| crystal | system | functional | remark | mean Z* of Y [e] | mean Z* of Hf [e] | mean Z* of O [e] |
|---|---|---|---|---|---|---|
| P42/nmc tetragonal HfO2, Y on 6.25% of cation sites, compensating O vacancies on 1.56% of O sites | ε_xx = ε_yy = +1% referred to the polar phase's (111) plane, this phase's own lowest-energy orientation, one SQS realization, Hf30Y2O63 | r2SCAN+rVV10 | the tetragonal cell is distorted, and is tetragonal only on average | 3.95 | 5.19 | -2.60 |